* Ir4Zn3Si in I4/mmm, Cu substituting for Zn (14-fold site), 1 in 12: SOGGA N(E) within ~0.4 eV of E$_F$ 0.404 states/eV per atom
* copper iodide (CuI$_3$) in P-1, neutral iodine vacancy (VI) (site 2 of 3), supercell of 32 atoms: r²SCAN N(E) within ~0.4 eV of E$_F$ 0.571 states/eV per atom
* intermetallic WMo$_2$Ru$_5$ in Fmm2, neutral boron interstitial (B$_{\mathrm{i}}$), supercell of 32 atoms: GAM N(E) within ~0.4 eV of E$_F$ 0.816 states/eV per atom
* Bi$_5$La$_6$Sb in C2/m: GGA-PBEsol N(E) within ~0.4 eV of E$_F$ 0.209 states/eV per atom, shear modulus (VRH average) 28.54 GPa, isotropic Young's modulus in the Voigt–Reuss–Hill (VRH) scheme 72.68 GPa, Poisson's ratio (Hill) 0.273, longitudinal sound velocity v$_l$ (polycrystalline) 3.399 km/s, isotropic aggregate V$_S$ 1.899 km/s
* sodium cadmium germanide (Na$_6$CdGe$_2$) in C2/m, neutral cadmium vacancy (VCd), supercell of 36 atoms: GGA-PBEsol N(E) within ~0.4 eV of E$_F$ 0.333 states/eV per atom
* Sc6Pd4CuAg in I4/mmm: TM N(E) within ~0.4 eV of E$_F$ 0.744 states/eV per atom
* intermetallic AgAl$_6$ in R-3m, lead substituting for silver (PbAg), 1 of 4 replaced: r²SCAN N(E) within ~0.4 eV of E$_F$ 0.335 states/eV per atom
* HfFe4Al in F-43m, neutral Hf vacancy, 24-atom cell: HSE N(E) within ~0.4 eV of E$_F$ 0.492 states/eV per atom, near-E$_F$ spin polarization -31.59 %, total magnetization of the cell 38.71 Bohr magnetons, maximum local spin moment 2.787 Bohr magnetons